First-principles data

r²SCAN+rVV10 run on PhSH adsorbed on bare TiN(100), coverage 0.86 per nm², intact finished: shortest bond from adsorbate S to surface Ti = 2.71 Å
HSE06 on r²SCAN geometries run on amorphous InGaZnO4 with a low mass density of 5.24 g cm⁻³, O atom (bonded to 1 In, 1 Ga and 1 Zn; 3.47 Å from the defect) at an O vacancy holding one H (charge -1; as H on metal; the missing O was bonded to 2 Ga and 2 Zn; nearest metals Ga at 1.8 Å, Zn at 2.5 Å, Ga at 2.9 Å, In at 3.3 Å and Zn at 3.5 Å) (remark: such values missed their lab check; a learned potential made the glass; it may ionize in a larger cell; metals trap two of the electrons, and in HSE06 such forms are almost never as stable as charge +1; includes a lasting rearrangement of the glass) finished: quadrupole coupling C_Q of ¹⁷O = 4.74 MHz
DFT-LDA run on monoclinic (P21/c) HfO2 with Sr on 3.12% of the cation sites and compensating vacancies on 1.56% of the O sites, clamped to the polar phase's (001) plane at +2% biaxial strain, in its own lowest orientation, one quasi-random Hf31SrO63 cell (remark: not checked against measurements) finished: shortest edge of the pseudocubic cell = 5.082 Å, middle edge of the pseudocubic cell = 5.088 Å, longest edge of the pseudocubic cell = 5.297 Å
r²SCAN+rVV10 run on otherwise adsorbate-free Si(001)-(2×1) capped by one monolayer of Ge, reaction BH* → B* + H* (decomposition of an adsorbed fragment; the group's H moves to a surface Ge atom that is two bonds from its site) bridging the two atoms of one dimer (Ge and Ge), 2.36 nm² cell (remark: this method missed its lab check on barriers; other bonds change too) finished: reverse barrier = 1.62 eV
r²SCAN molecular dynamics run on gallium arsenide [F-43m], As PKA, bonded to 4 Ga, 144-atom cell at 0 K, kicked along [0.75 0.4 1], 54° from pointing at a bonded neighbour, on a line that passes 1.3 Å from the As atom 3.8 Å ahead finished: greatest kinetic energy of any other atom (after a recoil of 15.7 eV) = 1.0 eV, greatest kinetic energy of any other atom (after a recoil of 17.2 eV) = 1.2 eV
ωB97M-V/SMD//B3LYP-D4 with 12 explicit outer waters run on [SnCl6]²⁻ dianion in the aqueous phase, octahedral, singlet finished: total intrinsic atomic orbital charge on the outer waters = -0.30 e
DD-RSH-CAM + a hydrogenic model with r²SCAN's band mass run on zinc oxide, K interstitial (remark: a lower state may be missing; the host's gap may be too wide; this method missed its lab check) finished: transition level above valence band (+1/0) = 3.91 eV, transition level below conduction band (+1/0) = 0.03 eV
hybrid DFT (HSE06) run on C vacancy near the interface of SiO2 on 4H-SiC(11-20), 3.8 Å into the 4H-SiC from interface 2, at a site bonded to 4 Si (remark: one site in one model; includes a wider rearrangement of the stack; the carrier is trapped on other atoms nearby; this method missed its lab check) finished: effective correlation energy U (charge -1) = -0.43 eV